intermetallic Ba₂Pd₃Ga [Pmm2] / LDA (remark: doubtful: it includes the strain energy of another functional's geometry) / formation energy per atom -0.52 eV per atom
intermetallic WNb₄ [C2/m] / PET-OMAD-S (machine-learned potential) / formation energy per atom 0.00 eV per atom